Calculated properties

- InGaTe2 in R3m: r2SCAN+rVV10 (remark: doubtful: it includes the strain energy of another functional's geometry) formation energy per atom -0.40 eV per atom